DFT results

DFT-r2SCAN run on Cd5HgSe4Te2 in P3m1 (remark: without LO-TO splitting) finished: top optical phonon = 192 cm-1
SG4 run on orthorhombic Sc4Sb2AsTe in Cmmm, #65 finished: volume = 23 Å³/atom
SevenNet-l3i5 (machine-learned potential) run on tetragonal Ti3ZnAl2 in P4/mmm, #123 finished: volume = 16 Å³/atom
rev-vdW-DF2+SOC run on tetragonal PtPdNi2Si2 in P4mm, #99 finished: density of states within about 0.2 eV of the Fermi level = 0.161 states/eV per atom